Computed values

| Formula | Case | Theory | Remark | Result |
|---|---|---|---|---|
| CH$_3$O* on Mo(111) | slab area 1.2 × 10⁻¹⁴ cm² per cell | optB88-vdW//rev-vdW-DF2 | - | adlayer energy of formation normalized per adsorbate, 0.8 adsorbates per nm², reference gases CH$_4$, H$_2$O and H$_2$ -0.39 eV; adlayer energy of formation normalized per adsorbate, 3.3 adsorbates per nm², reference gases CH$_4$, H$_2$O and H$_2$ -0.45 eV; adlayer energy of formation normalized per adsorbate, 5.8 adsorbates per nm², reference gases CH$_4$, H$_2$O and H$_2$ -0.49 eV; adlayer energy of formation normalized per adsorbate, 6.7 adsorbates per nm², reference gases CH$_4$, H$_2$O and H$_2$ -0.48 eV; adlayer energy of formation normalized per adsorbate, 8.3 adsorbates per nm², reference gases CH$_4$, H$_2$O and H$_2$ -0.41 eV; adlayer energy of formation normalized per adsorbate, 10.0 adsorbates per nm², reference gases CH$_4$, H$_2$O and H$_2$ -0.18 eV |
| elementary step CH$_3$C(O)CHC(O)CH$_2$O* + * → CH$_3$C(O)CHC(O)CHO* + H* on Cu(111) | - | r2SCAN+rVV10//rev-vdW-DF2 | the same calculation in rev-vdW-DF2 missed its lab check | transition-state energy relative to the adsorbed reactant 0.92 eV |
| low-k organosilicate glass (SiCOH) with a 1:1 CH3:Si ratio (Si$_{22}$C$_{22}$O$_{33}$H$_{66}$ supercell) | reaction Si-CH3 + H2 → Si-H + CH4 of one molecule with one Si-CH3 bond, product state for one representative 1.84 Å Si–C bond, attacked Si initially coordinated by 3 O and 1 C, leaving C by 3 H and 1 Si at 110°, 111° and 113° to that bond | r2SCAN+rVV10 | the glass is a bond-switching model | q$_{Bader}$(attacked Si) 3.13 e; QTAIM charge of the molecule's attacking H atom -0.68 e |
| pristine iridium (111) substrate | Mo atom (bonded to 2 O and 2 Cl, and to 2 Ir of the surface) of intact adsorbed MoO2Cl2, θ = 0.98 nm⁻² | r2SCAN ΔSCF on r2SCAN+rVV10 geometries | not checked against measurements; partly dissociated, with a bond stretched by over 18%; at best metastable, as a reacted form is lower; less sure for a transition metal in a compound | binding-energy shift ΔE$_B$ of the Mo 3d5/2 level from that of Mo bound to 2 O and 2 Cl in gaseous MoO$_2$Cl$_2$ after addition of the adsorbate-free surface's work function φ -4.44 eV; Mo 3d5/2 initial-state CLS (vs. Mo bonded to 2 O and 2 Cl in gas-phase MoO$_2$Cl$_2$, adsorbate-free surface work function added) -0.78 eV; final-state (screening) part of the Mo 3d5/2 shift (relative to Mo bonded to 2 O and 2 Cl in gaseous MoO2Cl2, after adding the adsorbate-free surface's work function) -3.66 eV |
| substitutional Ti–Se vacancy complex, with Ti at the W site, in freestanding monolayer 2H-WSe$_2$ | - | dielectric-dependent range-separated hybrid r2SCAN | such values missed their lab check | ε(−2/−1) − E$_v$ 1.86 eV; E$_c$ − ε(−2/−1) 0.71 eV; (-1/-2) charge transition level relative to the vacuum level -3.90 eV |
| amorphous gallium zinc oxide with an atomic Ga:Zn ratio of 1:5 | O atom (bonded to 2 Ga and 2 Zn at 1.90 to 2.15 Å), pristine, quenched model 1 | LAK on r2SCAN geometries | such values missed their lab check; a learned potential made the glass; the sign means little, as η is near 1 | ¹⁷O quadrupolar coupling constant C_Q 2.64 MHz |
| β-Si$_3$N$_4$(0001) with 6.0 OH/nm² and 6.0 NH/nm² | reaction Mo(CO)6 → Mo(CO)5* + CO, 1.50 nm² of surface per supercell | optB88-vdW//r2SCAN+rVV10 | r2SCAN+rVV10 missed its lab check on barriers; the slab has a lower form | activation barrier from the adsorbed state 1.44 eV; apparent barrier (transition state vs. separated reactants) 0.75 eV |
| Ni(NO) on the Si-terminated (111) surface of NiSi$_2$ | - | rev-vdW-DF2 | this method missed its lab check | reaction energy to form it from solid nickel and gaseous NH$_3$, H$_2$O and H$_2$ 2.49 eV |
| two-atom system of uncharged Li and Si in free space | lowest-energy state found, separate α and β spatial orbitals | scalar-relativistic ωB97M-V | unlike r2SCAN's | difference between the numbers of majority- and minority-spin electrons at 1.4 Å 1 |
| gas-phase dissociation HfCl3(NEt2) → HfCl2(NEt2) + Cl | - | B2GP-PLYP-D3(BJ)//ωB97X-D3(BJ) | not checked against measurements | bond strength (BDE, 0 K) 5.38 eV |
| substrate-free HfO$_2$ film 8 cation layers thick, cut parallel to the (010) plane of the antipolar Pbca crystal | indices in the a, b, c = 10.0, 5.2, 5.0 Å setting, adsorbate-free | r2SCAN on r2SCAN+rVV10 geometries | not checked against measurements | surface energy per unit area (mean of both faces) 1.95 J/m²; excess energy over the monoclinic bulk crystal (space group P21/c) 427.2 meV per cation; relative energy of the parent bulk polymorph, referenced to bulk monoclinic P21/c 44.1 meV per cation; magnitude of the vacuum-level offset between the two faces 0.00 eV |
| a-In–Ga–Zn–O with cation ratio In:Ga:Zn = 2:2:1 | O atom (bonded to 2 In, 1 Ga and 1 Zn; 3.89 Å from the defect) at interstitial H (charge -1; as H on metal; nearest metals Zn at 1.6 Å, In at 1.9 Å, In at 3.0 Å, Zn at 3.3 Å and Zn at 3.3 Å) | LAK on r2SCAN geometries | such values missed their lab check; a learned potential made the glass; usually not the lowest form at this charge; includes a lasting rearrangement of the glass | ¹⁷O quadrupolar coupling constant C_Q 2.49 MHz |